Calculated properties

[r2SCAN+rVV10] one H2 molecule on free-standing monolayer 1H-MoS2 with two neighbouring S vacancies in the upper face, at the equilibrium physisorption site on the top side (remark: the molecule can also react with the sheet): r(H-H) of the molecule = 0.744 Å, displacement of the most displaced sheet atom = 0.00 Å, net spin magnetisation = 0.00 μ_B